tetragonal Cr3NbN4 (P4/mmm, #123) | MACE-MPA-0 (machine-learned potential) | Hill shear modulus: 53.48 GPa | Young's modulus E in the Hill approximation: 145.2 GPa | elastic stiffness coefficient c11: 271.2 GPa | elastic stiffness coefficient c12: 218.4 GPa | elastic stiffness coefficient c13: 70.45 GPa | elastic stiffness coefficient c33: 289.1 GPa